Formula, Space group, Theory, Longitudinal wave speed c_L in a polycrystal [km/s], Polycrystalline transverse sound velocity [km/s], θ_D from the mean sound velocity [K]
NaCdP, "F-43m, cubic", MACE-MPA-0 (machine-learned potential), 4.547, 2.542, 300.9